1. In4AlAs5 (Cm): LAK (remark: doubtful: it includes the strain energy of another functional's geometry) formation energy -0.46 eV/atom
2. Fe2TiO5 (Cmc21): DFT-PBE m_h* (harmonic average over directions) 1.418 m₀, maximum local spin moment 3.870 μ_B
3. cubic HfO3Pb (Pm-3m, cubic): DFT-PBE (remark: doubtful) m_h* (harmonic average over directions) 1.642 m₀
4. monoclinic La2LuO6Sc (Pm, monoclinic): DFT-PBE electron effective mass m* 0.64 m₀
5. tetragonal Cd3Mg5S8 (P-42m, tetragonal): DFT-PBEsol volume per atom 23.3 A^3/atom
6. HfVTi2O8 (Cmm2), +1% biaxial strain in the (100) plane: LAK total magnetic moment per atom 0.08 μ_B/atom
7. rhombohedral Mg7SeTe6 (R-3m, rhombohedral), ε_biax = +1.2% in the (0001) plane: PET-OMat-S+D3(BJ) (machine-learned potential) E_strained − E_unstrained 2.300 meV atom⁻¹, average in-plane stress (tensile positive) 1.228 GPa
8. Pb2HfZrO6 (P4/mmm), at 2 GPa: DFT-PBEsol (remark: doubtful) m_h* (harmonic average over directions) 0.455 m₀
9. ReTe2 (P63/mmc): DFT-PBE density of states within about 0.2 eV of the Fermi energy 0.918 states/eV per atom
10. monoclinic BiS2Se2Ta (Cm, monoclinic), +3% strain applied along the [010] axis: DFT-PBE density of states within about 0.2 eV of the Fermi energy 0.256 states/eV per atom
11. rhombohedral GeSiSn2 (R3m, rhombohedral), +1.2% strain applied along the [11-20] axis: DFT-PBE lattice parameter a 4.307 angstrom, c-axis length 21.58 angstrom, ρ_calc 4.817 g cm⁻³, average nearest-neighbour interatomic distance 2.614 angstrom, minimum first-shell coordination distance d_min of Ge 2.578 angstrom, distance from germanium to the furthest atom in its first coordination sphere 2.685 angstrom
12. InGaP2 (Pmn21): DFT-PBEsol distance from gallium to the furthest atom in its first coordination sphere 2.397 angstrom
13. cubic AsIn2P (F-43m, cubic), ε_biax = -2.4% in the (001) plane: PET-OMat-S+D3(BJ) (machine-learned potential) E_strained − E_unstrained 7.915 meV atom⁻¹, average in-plane stress (tensile positive) -1.974 GPa
14. cubic Ag3Pt (Pm-3m, cubic), ε_biax = +1.5% in the (001) plane: MS2 average Fermi velocity 8.460 10⁵ m/s
15. trigonal F3Lu (P-3m1, trigonal), ε_biax = +1.2% in the (0001) plane: DFT-PBE (remark: doubtful) m_h* (harmonic average over directions) 2.401 m₀
16. rhombohedral BiFe2O6Ti (R3, rhombohedral), applied [11-20]–[0001] shear of +1.12%: DFT-PBE (remark: not the ground state) average nearest-neighbour interatomic distance 1.991 angstrom, minimum first-shell coordination distance d_min of Fe 1.962 angstrom, distance from iron to the furthest atom in its first coordination sphere 2.267 angstrom
17. MoS4W, two-dimensional crystal: RPBE CBM depth below vacuum 3.93 eV
18. tetragonal Al2CoCu (P4/mmm, tetragonal): DFT (LDA) stiffness matrix element C13 145.4 GPa, stiffness matrix element C33 197.1 GPa, stiffness matrix element C44 128.8 GPa, Hill-averaged Poisson ratio 0.293, longitudinal sound velocity v_l (polycrystalline) 6.673 km s⁻¹, polycrystalline transverse sound velocity 3.610 km s⁻¹
19. rhombohedral HfO10Zr4 (R-3m, rhombohedral), at 12 GPa: DFT-PBEsol volume per atom 10.3 A^3/atom
20. tetragonal Cu3Fe3Sb2 (P-4m2, tetragonal): DFT-r2SCAN density of states within about 0.2 eV of the Fermi energy 0.434 states/eV per atom, spin polarization near the Fermi level -32.07 %, maximum local spin moment 2.995 μ_B
21. cubic AlMoOs2 (Fm-3m, cubic): DFT-PBEsol density of states within about 0.2 eV of the Fermi energy 0.610 states/eV per atom, average Fermi velocity 3.594 10⁵ m/s, isotropic shear modulus μ (Hill approximation) 121.4 GPa, Young's modulus (Voigt–Reuss–Hill average) 321.2 GPa, stiffness matrix element C11 422.5 GPa, stiffness matrix element C12 242.1 GPa
22. trigonal HgO2Zn (P3m1, trigonal): DFT-PBE ρ_calc 8.284 g cm⁻³, average nearest-neighbour interatomic distance 2.042 angstrom, lattice parameter a 3.404 angstrom, c-axis length 5.954 angstrom, avg. NN distance at the Hg site (4 neighbors) 2.272 angstrom
23. trigonal Ga2InP3 (P3m1, trigonal), -1% strain applied along the [0001] axis: DFT-PBEsol volume per atom 21.7 A^3/atom
24. WRuIr2O8 (Cmmm), -1% biaxial strain in the (100) plane: DFT-r2SCAN volume per atom 10.8 A^3/atom
25. triclinic Se3W (P-1, triclinic): revTPSS volume per atom 22.8 A^3/atom
26. orthorhombic Al4PSb3 (Pmm2, orthorhombic): DFT-r2SCAN formation energy -0.33 eV/atom
27. TiIrNi2Si8 (Cmmm): PET-OMat-S (machine-learned potential) (remark: without LO-TO splitting) top zone-centre optical mode 378 cm⁻¹
28. Ta3Si (P42/n), +0.8% uniaxial strain along [001]: DFT-r2SCAN volume per atom 16.8 A^3/atom
29. tetragonal CaCu2O4 (I4_1/a, tetragonal), under biaxial strain of -4.5% in the (001) plane, other dimensions fixed: BLYP+D3 (remark: doubtful) m_h* (harmonic average over directions) 3.354 m₀
30. rhombohedral AlH6Li3 (R-3, rhombohedral), +1% strain applied along the [0001] axis: MS2 electron effective mass m* 0.67 m₀
31. HfSSe, two-dimensional crystal: DFT (LDA) computed smallest direct gap 1.435 eV
32. orthorhombic Cu2Ni (Immm, orthorhombic): DFT-PBEsol computed electronic band gap 0.00 eV